Calculations on Pb on the Tl site (site 2 of 2) in CoTl2GeO6 [R3, #146] (on 1 of 8 sublattice sites) with r²SCAN+rVV10 yield a DOS within ~0.4 eV of E_F of 0.211 states/eV per atom, a near-E_F spin polarization of -82.39 %, a total magnetization of the cell of 13 Bohr magnetons and a largest on-site spin moment of 2.709 Bohr magnetons.
With PBEsol, we obtain for the (100) face of Sr2CoOsO6 [I4/m, #87] (8.2 Å thin film) (remark: doubtful) a DOS within ~0.2 eV of E_F of 0.594 states/eV per atom, a near-E_F spin polarization of -40.08 % and a largest on-site spin moment of 2.333 Bohr magnetons.
Calculations on As on the P site (6-fold site) in Mo2P3 [P-6m2, #187] (on 1 of 21 sublattice sites) with r²SCAN+D3(BJ) yield a ΔE_sub of 0.97 eV.
Calculations on SrV2O6 (strontium metavanadate) [C2/m, #12] with PBEsol (remark: doubtful) yield a m_e* of 1.83 m0.
Calculations on Sc6Sb5Se [C2/m, #12] with r²SCAN+D3(BJ)-ATM yield a volume of 24.2 Å3/atom.
With PET-MAD-S 1.6 (machine-learned potential), we obtain for Sb substituting for As in La2AsSe [I41/amd] (1 in 8) a ΔE_sub of 0.91 eV.
Calculations on Sc4C3 [I-43d, #220] with PBE0 yield a calculated max. energy gap near E_F of 1.723 eV and a calculated occupied-unoccupied gap of 1.723 eV.
With PET-OMAD-S (machine-learned potential), we obtain for VMo3Ge8 [Immm, #71] a v_t (polycrystal) of 3.731 km s⁻¹ and a θ_D from the mean sound velocity of 501.0 K.